First-principles data

formula	space group	case	theory	remark	energy of formation [eV]
Pd9TiY2	P4/mmm	neutral V(Pd) (site 4 of 4), vs. pure elements, 24 atoms/cell	MS-PBEl	doubtful: it includes the strain energy of another functional's geometry	1.9
Pd8As2P	P-1	neutral V(As), vs. pure elements, 33 atoms/cell	PET-OMAD-S (machine-learned potential)	-	1.8
In2TiHf9	P4/mmm	neutral In(i), vs. pure elements, 24 atoms/cell	PBEsol	-	2.5
Mo2WSe3Te3	-	neutral Te(Se) (next to 3 Mo) in a sheet, vs. pure elements, 27 atoms/cell	PBEsol	-	0.6